r²SCAN with a full core hole run on a-InGaZnO4 (low density, 4.75 g/cc), O atom (neighbours Ga at 1.85 Å (which has 4 O), Zn at 1.94 Å (4 O), Zn at 2.00 Å (4 O)), quench 5, defect-free, rearranged to lower energy, 1 eV broadening, energies calibrated to expt. ZnO peak (remark: such values missed their lab check; a learned potential made the glass) finished: onset energy of the oxygen K-edge NEXAFS spectrum at the 0.25 Mb level = 531.61 eV, normalized first moment of the O K-edge XAS spectrum over 528–548 eV = 538.50 eV, photon energy of the 1st of 4 absorption maxima at the oxygen K edge = 533.3 eV, O K-edge NEXAFS peak energy (2nd peak out of 4) = 536.2 eV, E_peak (O K-edge absorption, peak 3 of 4) = 541.7 eV, energy of the 4th of 4 peaks in the oxygen K-edge X-ray absorption spectrum = 545.7 eV
r²SCAN with a full core hole run on indium gallium oxide (amorphous, 1 In per 2 Ga), O atom (neighbours Ga at 1.86 Å (which has 4 O), Ga at 1.88 Å (4 O), In at 2.10 Å (6 O); 2.23 Å from the defect) at an O vacancy (charge 0; the missing O was bonded to 3 In and 1 Ga; nearest metals In at 1.7 Å, Ga at 2.1 Å, In at 2.3 Å, In at 2.4 Å and Ga at 3.0 Å), convolved with a 1 eV broadening function, energies calibrated on the observed peak of ZnO (remark: such values missed their lab check; a learned potential made the glass) finished: onset energy of the oxygen K-edge NEXAFS spectrum at the 0.25 Mb level = 532.54 eV, normalized first moment of the O K-edge XAS spectrum over 528–548 eV = 538.84 eV, photon energy of the 1st of 3 absorption maxima at the oxygen K edge = 534.9 eV, O K-edge NEXAFS peak energy (2nd peak out of 3) = 538.7 eV, E_peak (O K-edge absorption, peak 3 of 3) = 546.2 eV
r²SCAN with a full core hole run on amorphous In-Ga-Zn-O (In:Ga:Zn = 2:1:1), O atom (of a hydroxyl; neighbours In at 2.12 Å (which has 6 O), In at 2.12 Å (6 O); H at 0.966 Å; 0.97 Å from the defect) at interstitial H (charge +1; as a hydroxyl; nearest metals In at 2.5 Å, In at 2.5 Å, Ga at 2.5 Å, Ga at 2.5 Å and In at 2.9 Å), convolved with a 1 eV broadening function, energies calibrated on the observed peak of ZnO (remark: such values missed their lab check; a learned potential made the glass) finished: onset energy of the oxygen K-edge NEXAFS spectrum at the 0.25 Mb level = 533.70 eV, normalized first moment of the O K-edge XAS spectrum over 528–548 eV = 539.30 eV, photon energy of the 1st of 3 absorption maxima at the oxygen K edge = 535.6 eV, O K-edge NEXAFS peak energy (2nd peak out of 3) = 539.6 eV, E_peak (O K-edge absorption, peak 3 of 3) = 541.1 eV
r²SCAN with a full core hole run on indium gallium oxide (amorphous, 1 In per 5 Ga), O atom (neighbours Ga at 1.81 Å (which has 4 O), Ga at 1.86 Å (4 O), Ga at 1.93 Å (5 O)), defect-free, melt-quenched sample 5, broadened by 1 eV, energy scale aligned to the experimental peak of ZnO (remark: such values missed their lab check; a learned potential made the glass) finished: onset energy of the oxygen K-edge NEXAFS spectrum at the 0.25 Mb level = 533.14 eV, normalized first moment of the O K-edge XAS spectrum over 528–548 eV = 539.17 eV, photon energy of the 1st of 3 absorption maxima at the oxygen K edge = 535.3 eV, O K-edge NEXAFS peak energy (2nd peak out of 3) = 537.9 eV, E_peak (O K-edge absorption, peak 3 of 3) = 544.6 eV
r²SCAN with half a core hole run on gallium zinc oxide (amorphous, 5 Ga per 1 Zn), mean spectrum of 8 random O atoms, defect-free, melt-quenched sample 3, broadened by 1 eV, energy scale aligned to the experimental peak of ZnO (remark: such values missed their lab check; a learned potential made the glass) finished: onset energy of the oxygen K-edge NEXAFS spectrum at the 0.25 Mb level = 532.59 eV, normalized first moment of the O K-edge XAS spectrum over 528–548 eV = 539.21 eV, E_peak of the O K-edge absorption (single peak) = 535.6 eV
r²SCAN with half a core hole run on indium gallium oxide (amorphous, 2 In per 1 Ga), O atom (of a hydroxyl; neighbours In at 2.23 Å (which has 6 O), In at 2.26 Å (5 O); H at 0.971 Å; 0.97 Å from the defect) at interstitial H (charge +1; as a hydroxyl; nearest metals In at 2.6 Å, In at 2.6 Å, In at 2.8 Å, Ga at 2.8 Å and Ga at 3.0 Å), convolved with a 1 eV broadening function, energies calibrated on the observed peak of ZnO (remark: such values missed their lab check; a learned potential made the glass) finished: onset energy of the oxygen K-edge NEXAFS spectrum at the 0.25 Mb level = 532.58 eV, normalized first moment of the O K-edge XAS spectrum over 528–548 eV = 539.40 eV, photon energy of the 1st of 3 absorption maxima at the oxygen K edge = 534.5 eV, O K-edge NEXAFS peak energy (2nd peak out of 3) = 538.7 eV, E_peak (O K-edge absorption, peak 3 of 3) = 545.9 eV
LAK with a full core hole on r²SCAN geometries run on gallium zinc oxide (amorphous, 1 Ga per 5 Zn), O atom (neighbours Zn at 1.93 Å (which has 4 O), Zn at 1.97 Å (4 O), Zn at 1.99 Å (4 O), Zn at 2.02 Å (5 O)), quench 7, defect-free, rearranged to lower energy, 1 eV broadening, energies calibrated to expt. ZnO peak (remark: such values missed their lab check; a learned potential made the glass) finished: onset energy of the oxygen K-edge NEXAFS spectrum at the 0.25 Mb level = 531.93 eV, normalized first moment of the O K-edge XAS spectrum over 528–548 eV = 538.58 eV, photon energy of the 1st of 4 absorption maxima at the oxygen K edge = 533.4 eV, O K-edge NEXAFS peak energy (2nd peak out of 4) = 535.8 eV, E_peak (O K-edge absorption, peak 3 of 4) = 541.1 eV, energy of the 4th of 4 peaks in the oxygen K-edge X-ray absorption spectrum = 544.8 eV
r²SCAN with a full core hole run on a-In2O3, O atom (neighbours In at 2.13 Å (which has 5 O), In at 2.13 Å (5 O), In at 2.26 Å (6 O), In at 2.27 Å (6 O)), defect-free, melt-quenched sample 5, broadened by 1 eV, energy scale aligned to the experimental peak of ZnO (remark: such values missed their lab check; a learned potential made the glass) finished: onset energy of the oxygen K-edge NEXAFS spectrum at the 0.25 Mb level = 531.83 eV, normalized first moment of the O K-edge XAS spectrum over 528–548 eV = 538.29 eV, photon energy of the 1st of 3 absorption maxima at the oxygen K edge = 533.5 eV, O K-edge NEXAFS peak energy (2nd peak out of 3) = 535.6 eV, E_peak (O K-edge absorption, peak 3 of 3) = 537.3 eV
r²SCAN with a full core hole run on amorphous In-Ga-Zn-O (In:Ga:Zn = 3:2:1), O atom (neighbours Ga at 2.02 Å (which has 5 O), In at 2.09 Å (5 O), In at 2.12 Å (4 O), In at 2.35 Å (6 O)), defect-free, melt-quenched sample 5, broadened by 1 eV, energy scale aligned to the experimental peak of ZnO (remark: such values missed their lab check; a learned potential made the glass) finished: onset energy of the oxygen K-edge NEXAFS spectrum at the 0.25 Mb level = 531.83 eV, normalized first moment of the O K-edge XAS spectrum over 528–548 eV = 538.34 eV, photon energy of the 1st of 4 absorption maxima at the oxygen K edge = 533.3 eV, O K-edge NEXAFS peak energy (2nd peak out of 4) = 536.1 eV, E_peak (O K-edge absorption, peak 3 of 4) = 537.7 eV, energy of the 4th of 4 peaks in the oxygen K-edge X-ray absorption spectrum = 539.3 eV
r²SCAN with half a core hole run on indium zinc oxide (amorphous, 5 In per 1 Zn), O atom (neighbours In at 2.17 Å (which has 6 O), In at 2.19 Å (5 O), In at 2.25 Å (5 O), In at 2.41 Å (6 O); 1.79 Å from the defect) at an O vacancy (charge +2; the missing O was bonded to 4 In; nearest metals In at 2.1 Å, In at 2.2 Å, In at 2.3 Å, In at 2.3 Å and In at 3.4 Å), convolved with a 1 eV broadening function, energies calibrated on the observed peak of ZnO (remark: such values missed their lab check; a learned potential made the glass; includes a lasting rearrangement of the glass) finished: onset energy of the oxygen K-edge NEXAFS spectrum at the 0.25 Mb level = 531.13 eV, normalized first moment of the O K-edge XAS spectrum over 528–548 eV = 537.69 eV, photon energy of the 1st of 3 absorption maxima at the oxygen K edge = 533.2 eV, O K-edge NEXAFS peak energy (2nd peak out of 3) = 536.9 eV, E_peak (O K-edge absorption, peak 3 of 3) = 545.8 eV
r²SCAN with half a core hole run on amorphous In-Ga-Zn oxide (In:Ga:Zn = 2:1:3), O atom (of a hydroxyl; neighbours Ga at 2.00 Å (which has 5 O), Zn at 2.04 Å (4 O), In at 2.35 Å (6 O); H at 0.974 Å; 0.97 Å from the defect) at interstitial H (charge +1; as a hydroxyl; nearest metals Ga at 2.4 Å, In at 2.5 Å, Zn at 2.6 Å, Zn at 2.7 Å and In at 3.2 Å), 1 eV broadening, energy scale calibrated to ZnO's measured peak (remark: such values missed their lab check; a learned potential made the glass; includes a lasting rearrangement of the glass) finished: onset energy of the oxygen K-edge NEXAFS spectrum at the 0.25 Mb level = 533.81 eV, normalized first moment of the O K-edge XAS spectrum over 528–548 eV = 540.35 eV, photon energy of the 1st of 4 absorption maxima at the oxygen K edge = 536.4 eV, O K-edge NEXAFS peak energy (2nd peak out of 4) = 538.9 eV, E_peak (O K-edge absorption, peak 3 of 4) = 540.9 eV, energy of the 4th of 4 peaks in the oxygen K-edge X-ray absorption spectrum = 543.6 eV
LAK with a full core hole on r²SCAN geometries run on a-Ga2O3, O atom (neighbours Ga at 1.86 Å (which has 5 O), Ga at 1.88 Å (4 O), Ga at 2.01 Å (4 O); 2.1 Å from the defect) at an O vacancy (charge +2; the missing O was bonded to 3 Ga; nearest metals Ga at 1.9 Å, Ga at 2.2 Å, Ga at 2.9 Å, Ga at 3.0 Å and Ga at 3.2 Å), convolved with a 1 eV broadening function, energies calibrated on the observed peak of ZnO (remark: such values missed their lab check; a learned potential made the glass; includes a lasting rearrangement of the glass) finished: onset energy of the oxygen K-edge NEXAFS spectrum at the 0.25 Mb level = 532.65 eV, normalized first moment of the O K-edge XAS spectrum over 528–548 eV = 538.65 eV, photon energy of the 1st of 4 absorption maxima at the oxygen K edge = 533.7 eV, O K-edge NEXAFS peak energy (2nd peak out of 4) = 538.0 eV, E_peak (O K-edge absorption, peak 3 of 4) = 539.9 eV, energy of the 4th of 4 peaks in the oxygen K-edge X-ray absorption spectrum = 542.9 eV
LAK with a full core hole on r²SCAN geometries run on amorphous In-Zn oxide (In:Zn = 1:2), O atom (neighbours Zn at 1.91 Å (which has 4 O), Zn at 1.93 Å (4 O), In at 2.15 Å (5 O); 3.14 Å from the defect) at an O vacancy (charge +2; the missing O was bonded to 1 In and 3 Zn; nearest metals Zn at 2.5 Å, In at 2.8 Å, Zn at 2.9 Å, Zn at 3.0 Å and Zn at 3.1 Å), 1 eV broadening, energy scale calibrated to ZnO's measured peak (remark: such values missed their lab check; a learned potential made the glass) finished: onset energy of the oxygen K-edge NEXAFS spectrum at the 0.25 Mb level = 530.88 eV, normalized first moment of the O K-edge XAS spectrum over 528–548 eV = 538.61 eV, photon energy of the 1st of 3 absorption maxima at the oxygen K edge = 534.0 eV, O K-edge NEXAFS peak energy (2nd peak out of 3) = 539.6 eV, E_peak (O K-edge absorption, peak 3 of 3) = 544.7 eV